Simulation summary

Q: What does optB88-vdW//rev-vdW-DF2 give for the surface reaction O2(a) → 2 O(a) on rhodium (211) precovered with 1.7 MeCp per square nanometre (slab area 1.78 × 10⁻¹⁴ cm² per cell) (remark: not checked against measurements; the layer rearranges into a lower form than its reference; it may split as it lands; the layer has a lower arrangement that the search missed)?
A: The reaction energy at infinite separation of the adsorbed species is -2.32 eV.

Task: estimate the HSE06-D3(BJ) on r2SCAN+rVV10 geometries result for one Si atom on free-standing pristine monolayer 1H-WS2 (remark: r2SCAN+rVV10 missed the one such barrier measured; bonds of the sheet break open; partly strain, at r2SCAN+rVV10's lattice constant).
Answer: saddle-point energy for passage through the sheet relative to the isolated atom 1.45 eV

Q: What does r2SCAN+rVV10 give for an O vacancy near the interface of amorphous Al2O3 on ZnO(11-20) (3.8 Å into the ZnO from interface 1, total charge 0, reaction: the O vacancy + H2 → 2 H on its cations) (remark: one path at one site in one model; not checked against measurements)?
A: The EIS relative to neutral site + H2(g) is 1.66 eV, the apparent reaction barrier measured from the isolated neutral site and gaseous H2 is 1.90 eV and the final-state energy relative to the isolated neutral site and gas-phase H2 is 0.36 eV.

Task: estimate the r2SCAN with half a core hole result for a hydroxyl's O at interstitial H (charge +1) in amorphous mixed oxide of indium, gallium and zinc in the atomic proportions 5:1:3 (remark: such values missed their lab check; a learned potential made the glass; some sites aren't minima in HSE06; some sites include a lasting rearrangement of the glass).
Answer: centroid of the O K-edge X-ray absorption spectrum between 528 and 548 eV, broadened by 1 eV, aligned to the experimental peak of ZnO and averaged over 25 sites 539.95 eV, lowest of 25 site-resolved oxygen K-edge absorption centroids (taken from 528 to 548 eV, spectra broadened by 1 eV and calibrated to the experimental ZnO peak) 539.35 eV, highest O K-edge XAS centroid among 25 sites (528–548 eV window, 1 eV broadening, aligned to the experimental peak of ZnO) 540.25 eV, 1-standard-deviation spread in the center of gravity of the O K-edge absorption spectrum over 25 sites 0.24 eV, E_centroid (O K-edge XAS, 528–548 eV, 1 eV broadening, calibrated to expt. ZnO peak, avg. of the 8 sites bonded to 2 In + 1 Zn) 539.82 eV and spectral center of mass of the oxygen K-edge XAS within 528–548 eV, after 1 eV broadening and alignment to the measured ZnO peak, mean over the 7 oxygen sites 3-fold coordinated by indium 539.95 eV

Q: What does DFT (r2SCAN) give for SiC in P63mc (6H polytype, in shear on (0001) along [2-1-10], other stresses relaxed)?
A: The effective elastic constant of the slowest sound wave at shear strain γ = 28% is 35.7 GPa.

Task: estimate the RPBE on r2SCAN geometries result for vacancy-assisted Pt migration in trigonal V2N (divanadium nitride) in P-31m (at a V lattice site with a paired V vacancy, rich limits bounded by the pure elements or by spontaneously forming vacancies, no competing compounds included) (remark: the same calculation in r2SCAN missed its lab check; diffusion in real samples may be far faster).
Answer: activation energy of diffusion with equilibrium vacancies, V-rich 4.52 eV and activation energy of diffusion with equilibrium vacancies, N-rich 3.25 eV

Q: What does hybrid DFT (HSE06) give for interstitial oxygen near the SiO2-on-Si0.5Ge0.5(001) interface, Si0.5Ge0.5 strained to Si (depth of 2.4 Å in amorphous SiO2 from interface 1, 2 Si neighbor(s) in charge state 0, 2 Si neighbor(s) in charge state -2) (remark: one site in one model; the defect moves or rebonds away from this site; its depth differs with its charge)?
A: The total spin moment in charge state -1 is 1 Bohr magnetons, the nearest-neighbor distance of the O atom, to Si, charge state -1 is 1.579 Å, the IAO atomic charge of O for the defect in charge state -1 is -0.90 e and the Hirshfeld spin on the main spin-bearing atom, O, q = -1 is 0.81 Bohr magnetons.

Task: estimate the DFT (r2SCAN) result for an additional Cl atom in a-W2C (model-averaged, top saddle of the lowest-energy percolating diffusion path) (remark: a learned potential made the glass).
Answer: chlorine–host closest-approach distance 2.31 Å and chlorine coordination number 6.7

Q: What does r2SCAN+rVV10 give for the reaction Si-C + HCl → Si-Cl + H-C of one molecule with one Si-C bond in hydrogenated amorphous silicon carbon nitride (SiCN:H) with 21 at.% H (model composition Si46N32C26H28) (at one 1.94 Å bond picked for a low transition state, with the attacked Si bonded to 2 N and 2 C, and the leaving C to 4 Si at angles of 85°, 91° and 134° to the bond, in the product) (remark: the glass is a bond-switching model)?
A: The internuclear distance r between the attacked silicon and the leaving carbon is 2.90 Å, the interatomic distance from the attacked Si center to the Cl of the reacting molecule is 2.29 Å, the internuclear distance r from the transferred H to the Cl of the attacking molecule is 3.84 Å and the separation between the departing carbon and the hydrogen being transferred is 1.09 Å.

Q: What does B3LYP-D4/C-PCM with no outer waters give for [Au(NO3)2]- (solvent: water) (linear, singlet, ligand bound by 2 O; ligand, in any protonation state: nitrate)?
A: The zero-point vibrational energy is 82.0 kJ mol⁻¹ and the number of atoms directly bonded to the gold atom is 2.

Task: estimate the DFT (r2SCAN) result for diffusion of interstitial H in tetragonal TaTiN2 in I41/amd (3D diffusion, highest-energy transition state, H next to 1 Ti + 1 Ta + 2 N) (remark: the real crystal is probably full of vacancies, unlike this ideal one).
Answer: ħω of H (softer of two modes perpendicular to the path, fixed host) 137 meV and energy ħω of the higher of the two H modes transverse to the diffusion path (frozen lattice) 318 meV

Q: What does LAK ΔSCF on r2SCAN geometries give for an O atom (neighbours Ga at 1.82 Å (which has 4 O), Ga at 1.94 Å (4 O), Ga at 1.94 Å (5 O); H at 2.29 Å; 2.29 Å from the defect) at an O vacancy with one H 2.2 Å away (charge -1; as H on metal; the missing O was bonded to 2 Ga and 1 Zn; the metals nearest to the vacant site are Ga at 1.4 Å, Ga at 1.6 Å, Zn at 2.4 Å, Ga at 2.7 Å and Zn at 3.1 Å) in Ga-Zn-O in the amorphous phase (Ga:Zn at. ratio 5:1) (remark: not checked against measurements; a learned potential made the glass; metals trap two of the electrons; without the cell's charged background, about 0.2 eV higher per unit of positive charge)?
A: The core-electron binding energy shift ΔCEBE of O 1s from the O mean in the defect-free film is -0.71 eV.

Q: What does DFT (r2SCAN) give for a Ga atom (neighbours O at 1.87, 1.88, 1.99 and 2.00 Å; H at 1.63 Å; nearest metal Ga at 2.89 Å; 1.63 Å from the defect) at an O vacancy holding one H (charge -1; as H on metal; the missing O was bonded to 2 Ga and 1 Zn; nearest metals Zn at 1.8 Å, Ga at 1.8 Å, Ga at 2.4 Å, Ga at 3.0 Å and Ga at 3.2 Å) in Ga-Zn-O in the amorphous phase (Ga:Zn at. ratio 2:1) (remark: such values missed their lab check; a learned potential made the glass; it may ionize in a larger cell; metals trap two of the electrons)?
A: The ⁷¹Ga quadrupole coupling constant (C_Q) is -7.6 MHz and the quadrupolar asymmetry parameter ηQ is 0.37.

Q: What does non-spin-polarized r2SCAN+rVV10//rev-vdW-DF2 give for the elementary step CH3C(CH2)(CH3)N* → CH3C(CH2)CH3* + N* on the Mo5Si3(110) surface (remark: the same calculation in rev-vdW-DF2 missed its lab check; these minima needn't be the lowest)?
A: The forward reaction barrier relative to the local minimum directly before the TS is 1.053 eV and the Ea,rev from the local minimum directly following the TS is 0.313 eV.

Task: estimate the r2SCAN+rVV10 result for the reaction B-C + HBr → B-Br + H-C of one molecule with one B-C bond in non-crystalline SiBCN with 8 atom % H (represented by Si28B24N54C8H10) (at one 1.57 Å bond picked as typical, with the attacked B bonded to 2 N and 1 C, and the leaving C to 2 B and 2 Si at angles of 108°, 113° and 114° to the bond, with the molecule beside it, before it reacts) (remark: the glass is a bond-switching model).
Answer: internuclear distance r between the attacked boron and the leaving carbon 1.61 Å, interatomic distance from the attacked B center to the Br of the reacting molecule 2.16 Å, internuclear distance r from the transferred H to the Br of the attacking molecule 1.48 Å and separation between the departing carbon and the hydrogen being transferred 3.85 Å

Q: What does r2SCAN on r2SCAN+rVV10 geometries give for a Si atom (in CH3Cl2Si; bonded to C and 2 Cl, and to Ti of the surface) of reacted SiMeCl3 (split into CH3Cl2Si (on Ti) and Cl (on Ti)) on bare TiN(100) (coverage 0.86 per nm²) (remark: other products may be lower)?
A: The ground-state QTAIM charge of Si is 1.56 e, the net Bader charge of the core-ionized silicon atom, core-hole charge included is 0.99 e and the core-hole-induced increase in the adsorbate's Bader electron count (overestimates CT) is 0.77.

Q: What does PW6B95-D3(BJ)//ωB97X-D3(BJ) give for the protonolysis reaction B(CH3)2(NH2)(g) + NH3(g) → B(CH3)(NH2)2(g) + CH4(g)?
A: The enthalpy change of the reaction at 298 K is -92.8 kJ mol⁻¹.

Task: estimate the HSE06 ΔSCF result for an O atom (bonded to 3 Hf at 2.06 to 2.12 Å; 3.6 Å from the defect's centre; 2.0 Å into the amorphous HfO2 from the interface) at an O vacancy with added H (charge +1; at the interface) in a stack of amorphous SiO2 with an amorphous HfO2 overlayer (remark: atoms' shifts narrowly missed their lab check; one small model of the interface).
Answer: ΔBE (O 1s, same atom, with defect minus without) 0.21 eV

Task: estimate the r2SCAN-D4//ωB97X-D3(BJ) result for the product complex of the gas-phase protolysis Hf(N(CH3)2)4 + H2O2 → Hf(N(CH3)2)3(OOH) + HN(CH3)2 (multiplicity: singlet) (remark: not checked against measurements).
Answer: ΔH_298 with respect to the isolated reactants -156.1 kJ mol⁻¹

Q: What does HSE06 on r2SCAN geometries give for an O atom (bonded to 2 Ga and 1 Zn at 1.82 to 2.00 Å) in Ga-Zn-O in the amorphous phase (Ga:Zn at. ratio 1:2) (sample 3, generated by quenching, no defect introduced) (remark: such values missed their lab check; a learned potential made the glass)?
A: The electric quadrupole coupling constant C_Q of the O-17 nucleus is 5.98 MHz.

Task: estimate the DFT (r2SCAN) result for platinum at the coincidence-lattice interface of molybdenum (110) with the titanium-terminated (111) face of TiN (lowest-energy site, one solute atom per 0.98 nm², 14:13 surface unit cell match, twist angle 0.8°, TiN strain 0.2% and -2.7%) (remark: an idealized interface, with no sites tried inside the TiN).
Answer: solute-to-nearest-Ti distance for the Pt solute 2.64 Å, solute-to-nearest-Mo distance for the Pt solute 2.75 Å, Bader partial charge of the Pt impurity atom -1.69 e, Hirshfeld magnetic moment of the Pt solute 0.00 Bohr magnetons and atomic volume of the Pt solute (Voronoi) 16.4 Å^3

Task: estimate the r2SCAN-D4/SMD//B3LYP-D4 result for the Si-N cleavage reaction in silicon nitride wet etching by aqueous H2F3⁻ (model cluster Si(NHSiH3)F2-NHSiH3) (3 extra explicit H2O, [etchant] = 1 M, associative pathway) (remark: this method missed its lab check; in ωB97M-V/SMD it lies below a neighboring minimum, so is no barrier from that side).
Answer: relative Gibbs energy of TS4 (2 H transfers, 25 °C, separated reactants taken as zero) -45.6 kJ mol⁻¹

Q: What does r2SCAN+rVV10 give for the etch reaction SrF2(s) + 2 PMe3(g) → SrF2(PMe3)2(g) of bulk SrF2 in Fm-3m?
A: The ΔE_rxn per atom removed (overall reaction) is 3.12 eV.

Task: estimate the PBEsol (partly with r2SCAN force constants) + T-matrix and Boltzmann transport result for Ce on Ga's site in wurtzite GaN in P63mc (charge +1, no free-carrier scattering, 1e20 defects/cm³) (remark: the same calculation in r2SCAN missed its lab check on dopants that give free carriers; the defect's scattering is probably a little low).
Answer: 300 K lattice thermal conductivity k⊥c 84.6 W/m-K and lattice contribution to the thermal conductivity in the c direction at 300 K 80.3 W/m-K